DFT results

With hybrid DFT (HSE06), we obtain for SnGe4 (R3m) (at 3 GPa) a theoretical band gap of 0.00 eV.